{"formula": "the reaction CH2C(O)O* → CH2* + CO2* on Cu(111)", "xc": "r2SCAN+rVV10//rev-vdW-DF2", "remark": "the same calculation in rev-vdW-DF2 missed its lab check", "transition-state energy relative to the adsorbed reactant [eV]": 1.25}
{"formula": "loss of one H atom from adsorbed CH3CHCHC to the surface, forming CH2CHCHC* and H*, on Al-terminated Al3Ti(110)", "xc": "r2SCAN+rVV10//rev-vdW-DF2", "remark": "the same calculation in rev-vdW-DF2 missed its lab check", "transition-state energy relative to the adsorbed reactant [eV]": 1.20}
{"formula": "the reaction HCO* → CO* + H* on Pt(111)", "xc": "rev-vdW-DF2", "remark": "this method missed its lab check", "transition-state energy relative to the adsorbed reactant [eV]": 0.27}
{"formula": "reaction tmeda* → CH3N(CH3)CH2CHN(CH3)CH3* + H* on Ni(111)", "case": "tmeda: tetramethylethylenediamine", "xc": "optB88-vdW//rev-vdW-DF2", "remark": "the same calculation in rev-vdW-DF2 missed its lab check", "transition-state energy relative to the adsorbed reactant [eV]": 0.66, "transition-state level on the energy profile, with the gas-phase reactant as zero [eV]": -1.08}
{"formula": "reaction tmeda* → CH3N(CH2)CH2CH2N(CH3)CH3* + H* on Si-terminated CoSi2(111)", "case": "tmeda: tetramethylethylenediamine", "xc": "rev-vdW-DF2", "remark": "this method missed its lab check", "transition-state energy relative to the adsorbed reactant [eV]": 1.17, "transition-state level on the energy profile, with the gas-phase reactant as zero [eV]": -0.48}
{"formula": "the reaction SiH3Cl* → SiH2Cl* + H* on Mo/Si-terminated tetragonal MoSi2(110)", "xc": "r2SCAN+rVV10//rev-vdW-DF2", "remark": "the same calculation in rev-vdW-DF2 missed its lab check; it probably has a faster way to split; the top lies below the separated reactants or products", "transition-state energy relative to the adsorbed reactant [eV]": 0.10, "transition-state level on the energy profile, with the gas-phase reactant as zero [eV]": -1.53}
{"formula": "the reaction ring-C6* → chain-C6* on Si-terminated TaSi2(10-12)", "case": "chain-C6: a chain of bare carbon atoms, ring-C6: a ring of bare carbon atoms", "xc": "r2SCAN+rVV10//rev-vdW-DF2", "remark": "the same calculation in rev-vdW-DF2 missed its lab check; the surface itself rearranges", "transition-state energy relative to the adsorbed reactant [eV]": 0.62}
{"formula": "the reaction Mo(NH2)F6* → Mo(NH)F6* + H* on Mo/N-terminated β-Mo2N(001)", "xc": "rev-vdW-DF2", "remark": "this method missed its lab check", "transition-state energy relative to the adsorbed reactant [eV]": 1.23}
{"formula": "reaction Rh(Cp)* → Rh(cyclo[CCHCHCHCH])* + H* on Rh(111)", "xc": "r2SCAN+rVV10//rev-vdW-DF2", "remark": "the same calculation in rev-vdW-DF2 missed its lab check; the slab's lower magnetic state isn't used", "transition-state energy relative to the adsorbed reactant [eV]": 1.13}
{"formula": "the reaction RuO3* → RuO2* + O* on Ru(0001) precovered with 15.7 Si per nm²", "case": "1.02 nm² cell", "xc": "RPBE//rev-vdW-DF2", "remark": "the surface itself rearranges; an adsorbed state may be short-lived; the barrier may be far too high, as the path may not begin at the reactant's lowest pose; the layer is metastable; only an estimate, as no saddle converged", "transition-state energy relative to the adsorbed reactant [eV]": 0.14}
{"formula": "CHNH2(a) → CHNH(a) + H(a) on HfN(100)-Hf/N", "xc": "optB88-vdW//rev-vdW-DF2", "remark": "the same calculation in rev-vdW-DF2 missed its lab check", "transition-state energy relative to the adsorbed reactant [eV]": 0.51}
{"formula": "the reaction Ta(CH3CH(CH2)CH3)(CH3)3Cl* → Ta(CH3)3Cl* + CH3CH(CH2)CH3* on Al-terminated Al3Ta(110)", "xc": "r2SCAN+rVV10//rev-vdW-DF2", "remark": "the same calculation in rev-vdW-DF2 missed its lab check", "transition-state energy relative to the adsorbed reactant [eV]": 0.48}
{"formula": "the reaction CHCC* → CH* + C2* on Al/Co-terminated CoAl(110)", "xc": "rev-vdW-DF2", "remark": "this method missed its lab check; the barrier may be too low, as DFT didn't follow the whole path", "transition-state energy relative to the adsorbed reactant [eV]": 0.77}
{"formula": "the reaction BH2* → BH* + H* on Co(0001)", "xc": "optB88-vdW//rev-vdW-DF2", "remark": "the same calculation in rev-vdW-DF2 missed its lab check", "transition-state energy relative to the adsorbed reactant [eV]": 0.17}
{"formula": "cleavage of the Al–N(CH3)2 bond in adsorbed Al(N(CH3)2)(C2H5), yielding Al(C2H5)* + N(CH3)2*, on Al/Sc-terminated Al3Sc(111)", "xc": "optB88-vdW//rev-vdW-DF2", "remark": "the same calculation in rev-vdW-DF2 missed its lab check; the saddle has no imaginary mode on a rigid slab", "transition-state energy relative to the adsorbed reactant [eV]": 0.72}
{"formula": "Mo(CO)* dissociation to Mo* + CO* over Si-terminated Mo3Si(110)", "xc": "r2SCAN+rVV10//rev-vdW-DF2", "remark": "the same calculation in rev-vdW-DF2 missed its lab check; an earlier saddle may be higher", "transition-state energy relative to the adsorbed reactant [eV]": 0.35}
{"formula": "C2H4* → CH2CH* + H* on the Si-terminated C54-TiSi2(111) surface", "xc": "rev-vdW-DF2", "remark": "this method missed its lab check", "transition-state energy relative to the adsorbed reactant [eV]": 0.69, "transition-state level on the energy profile, with the gas-phase reactant as zero [eV]": -0.16}
{"formula": "conversion of the ring species cyclo[CH2CH2CHCHCH2CHCHCH]* to cyclo[CCH2CH2CHCHCHCH2CH]* with release of H* onto Al/Ir-terminated IrAl(110)", "xc": "RPBE//rev-vdW-DF2", "transition-state energy relative to the adsorbed reactant [eV]": 0.54}
{"formula": "reaction Ir(acac)(CO)2* → Ir(CO)2* + acac* on Ir(111) precovered with 7.4 Si per nm²", "case": "1.61 nm² cell, acac: acetylacetonate", "xc": "r2SCAN+rVV10//rev-vdW-DF2", "remark": "the same calculation in rev-vdW-DF2 missed its lab check on clean surfaces' barriers", "transition-state energy relative to the adsorbed reactant [eV]": 0.84, "transition-state level on the energy profile, with the gas-phase reactant as zero [eV]": -1.95, "ΔETS relative to the clean surface (gas-phase reference for both) [eV]": 0.45}
{"formula": "fragmentation of surface-bound HF into adsorbed F and H atoms on the Ni-terminated (100) facet of δ-Ni2Si (Miller indices for b < a < c)", "xc": "r2SCAN+rVV10//rev-vdW-DF2", "remark": "the same calculation in rev-vdW-DF2 missed its lab check", "transition-state energy relative to the adsorbed reactant [eV]": 0.53, "transition-state level on the energy profile, with the gas-phase reactant as zero [eV]": 0.13}
{"formula": "breakdown of Ti(NH3)I3 already adsorbed on N/Ti-terminated TiN(100) into TiI3* and NH3*", "xc": "rev-vdW-DF2", "remark": "this method missed its lab check; the saddle has no imaginary mode on a rigid slab", "transition-state energy relative to the adsorbed reactant [eV]": 0.47}
{"formula": "reaction Me-amd* → CH3NC(CH2)NCH3* + H* on Si-terminated NiSi2(111)", "case": "Me-amd: N,N'-dimethylacetamidinate", "xc": "optB88-vdW//rev-vdW-DF2", "remark": "the same calculation in rev-vdW-DF2 missed its lab check", "transition-state energy relative to the adsorbed reactant [eV]": 1.00}
{"formula": "reaction Al(N(CH3)2)2(EtCp)* → Al(N(CH3)2)2* + (EtCp)* on Al-terminated RuAl(100)", "xc": "RPBE//rev-vdW-DF2", "transition-state energy relative to the adsorbed reactant [eV]": 0.35, "transition-state level on the energy profile, with the gas-phase reactant as zero [eV]": -0.61}
{"formula": "loss of one H atom from adsorbed SiHCl2 to the surface, forming SiCl2* and H*, on Si-terminated Mo5Si3(110)", "xc": "r2SCAN+rVV10//rev-vdW-DF2", "remark": "the same calculation in rev-vdW-DF2 missed its lab check", "transition-state energy relative to the adsorbed reactant [eV]": 0.77}
{"formula": "reaction Rh(Me-amd)* → Rh(CH3NC(CH3)NCH2)* + H* on Al/Rh-terminated RhAl(110)", "case": "Me-amd: N,N'-dimethylacetamidinate", "xc": "optB88-vdW//rev-vdW-DF2", "remark": "the same calculation in rev-vdW-DF2 missed its lab check; the barrier may be too low, as DFT didn't follow the whole path", "transition-state energy relative to the adsorbed reactant [eV]": 0.72}
{"formula": "breakdown of Al(CH3)2Cl already adsorbed on Al/Ni-terminated NiAl(110) into Al(CH3)Cl* and CH3*", "xc": "optB88-vdW//rev-vdW-DF2", "remark": "the same calculation in rev-vdW-DF2 missed its lab check", "transition-state energy relative to the adsorbed reactant [eV]": 0.29, "transition-state level on the energy profile, with the gas-phase reactant as zero [eV]": -0.92}
{"formula": "surface reaction SiH2_ads → SiH_ads + H_ads on single-crystal Mo(110)", "xc": "rev-vdW-DF2", "remark": "this method missed its lab check", "transition-state energy relative to the adsorbed reactant [eV]": 0.16}
{"formula": "SiCl3I(a) → SiCl2I(a) + Cl(a) on CoSi(100)-Co/Si", "xc": "r2SCAN+rVV10//rev-vdW-DF2", "remark": "the same calculation in rev-vdW-DF2 missed its lab check; DFT didn't follow the whole path; the slab's lower magnetic state isn't used", "transition-state energy relative to the adsorbed reactant [eV]": 0.25, "transition-state level on the energy profile, with the gas-phase reactant as zero [eV]": -0.90}
{"formula": "the reaction CH2NH2* → CHNH2* + H* on Si-terminated TiSi(210) (axes b < c < a)", "xc": "rev-vdW-DF2", "remark": "this method missed its lab check", "transition-state energy relative to the adsorbed reactant [eV]": 0.80}
{"formula": "the reaction N2* → 2 N* on Al-terminated γ-TiAl(110)", "xc": "rev-vdW-DF2", "remark": "this method missed its lab check", "transition-state energy relative to the adsorbed reactant [eV]": 0.34, "transition-state level on the energy profile, with the gas-phase reactant as zero [eV]": -0.90}
{"formula": "SiH2F* → SiHF* + H* step on ruthenium/silicon-terminated CsCl-type RuSi(110)", "xc": "r2SCAN+rVV10//rev-vdW-DF2", "remark": "the same calculation in rev-vdW-DF2 missed its lab check", "transition-state energy relative to the adsorbed reactant [eV]": 0.66}
{"formula": "reaction Ta(N(CH3)2)5(NH)* → Ta(N(CH3)2)4(NH)* + N(CH3)2* on N-terminated ε-TaN(10-11)", "xc": "optB88-vdW//rev-vdW-DF2", "remark": "the same calculation in rev-vdW-DF2 missed its lab check", "transition-state energy relative to the adsorbed reactant [eV]": 0.64}